Calculated properties

Calculations on the reaction SiHCl3(g) → SiHCl2* + Cl* (dissociative adsorption) at the two atoms of one dimer (bare Si and bare Si) on otherwise Br-covered Si(001)-2×1 (2.36 nm² cell) with r2SCAN+rVV10 yield a zero-point correction to the activation barrier (from the adsorbed state) of -0.01 eV, a zero-point correction to the transition-state energy (relative to the separated reactants) of 0.01 eV, a zero-point correction to the adsorption energy before reaction of 0.02 eV and a zero-point correction to the reaction energy (from the separated reactants to the product) of 0.04 eV.
Calculations on the ligand transfer F* + Al(C2H5)3 → C2H5* + AlF(C2H5)2, which hands C2H5 to a top Zn atom (originally bonded to 4 F and 1 O) on fluorine-passivated wurtzite ZnO(10-10) with 11.9 fluorine atoms per nm² (surface unit cell of 1.34 nm²) with r2SCAN+rVV10 (remark: a structure isn't fully relaxed; its electronic state is in doubt; the surface is metastable, as it has a lower form) yield a zero-point correction to the activation barrier (from the adsorbed state) of 0.03 eV and a zero-point correction to the adsorption energy before reaction of -0.02 eV.
Calculations on the reaction H* + H* → H2(g) (recombinative desorption) at two neighbouring top atoms (Ga-H and Ga-H) on H-covered GaN(0001), strained by −1.5% in its plane (H on three top atoms in four, 1.02 nm² cell) with r2SCAN+rVV10 yield a zero-point correction to the activation barrier of -0.08 eV and a zero-point correction to the reaction energy (to the separated products) of -0.14 eV.
Calculations on the reaction O-H* + HfCl4 → O-HfCl3* + HCl (first ligand exchange) on AlN(10-10) with Al-OH and N-H surface groups, one on each top Al and N atom (surface cell area 0.93 nm²) with r2SCAN+rVV10 yield a zero-point correction to the activation barrier (from the adsorbed state) of -0.08 eV, a zero-point correction to the transition-state energy (relative to the separated reactants) of -0.04 eV and a zero-point correction to the adsorption energy before reaction of 0.04 eV.